Computed values

Calculations on hydrogen at an interstitial site neighboring a calcium dopant on a lanthanum site (H_i–Ca_La) in rhombohedral perovskite LaAlO3 (charge 0, C1 symmetry, local vibrational mode: the 2nd highest of 3, a bend or wag of H across its bond to O) with HSE06 at r2SCAN's lattice yield a harmonic frequency of 1117 1/cm.
Calculations on the band of the symmetric C-H stretch of CH3 bonded to Si (one mode per cell) at the reacting site before the step Cl* + SiMe3* → SiMe3Cl (earlier: SiMe3Cl dissociates at its bond to Cl) on clean (110) surface of molybdenum (in-plane cell area of 1.1 nm²) with r2SCAN+rVV10 (remark: such values missed their lab check in r2SCAN+rVV10) yield a harmonic vibrational frequency of 2993 1/cm, a fundamental frequency in the Morse oscillator model of 2864 1/cm and a harmonic band position after H → D exchange of 2149 1/cm.
With RPBE at r2SCAN's lattice, we obtain for As on N's site next to P on N's site in wurtzite GaN (P63mc) (charge +1, C1 symmetry, local vibrational mode: the 3rd highest of 3, mainly a stretch of Ga-P, in a phonon gap) (remark: its lab check passed, but had no case like this) a harmonic frequency of 395 1/cm.
With GGA-PBEsol, we obtain for O on Se's site next to a vacancy of W in 2H-WSe2 (P63/mmc) (2H polytype, at the measured lattice, charge -3, Cs symmetry, local vibrational mode: the 3rd highest of 4) (remark: may lie within the host's longitudinal optical band) a harmonic frequency of 314 1/cm.